Calculated properties

Compound; Symmetry; System; Method; Hole eff. mass (directional harmonic avg.) [m_0]; E_strain [meV/atom]; avg. in-plane stress (+ = tension) [GPa]
InS; Pnnm; +2.4% biaxial strain in the (100) plane; PBE; 0.557; 4.851; 1.261
alpha-CsSO₂F; Pnma; -3% biaxial strain in the (001) plane; PBEsol; 7.176; 3.294; -0.706